Calculations on Be in place of Al at the 180° domain wall on (10-10) in wurtzite AlN (the zigzag inversion boundary IDB*, charge -1, one defect per 93 Å² of wall) with r2SCAN+rVV10 yield a shortest bond length of Be at its most favourable position at the domain wall of 1.81 angstrom, a Bader charge of Be at its most stable site at the domain wall of 1.73 e, a minimum bond length at Be in the domain where the defect is lowest in energy of 1.82 angstrom and a Bader charge on Be in the energetically favored domain of 1.73 e.